Within r2SCAN+rVV10, CsTl2Br4 (space group Cmcm) is found to have an optical dielectric constant (real part, 633 nm) of 3.7 and an optical dielectric constant (imaginary part, 633 nm) of 2.5.
Ag1 Cu1 Sr2 (space group No. 38) was studied in r2SCAN meta-GGA, where its unscreened plasma frequency equals 4.31 eV, its root-mean-square Fermi velocity equals 5.98 ×10⁵ m/s, its product of electrical resistivity ρ and carrier mean free path λ equals 17.1 ×10⁻¹⁶ Ω m², its smallest principal plasma frequency equals 3.61 eV, its largest principal plasma frequency equals 5.07 eV and its figure of merit ρλ along the optimal transport axis equals 13.1 ×10⁻¹⁶ Ω m².
TiHSeCl (space group R3m) was studied in r2SCAN+rVV10, where its Cl 3p electron count per atom (filled states) equals 5.3 and its centroid of the occupied Cl 3p PDOS (E_VBM = 0) equals -4.48 eV.
Within r2SCAN+rVV10, C2 Ca1 O6 Tl2 (space group No. 166) is found to have a dNN(C–O) of 1.29 Å, a dNN(Ca–O) of 2.30 Å and a dNN(Tl–O) of 2.89 Å.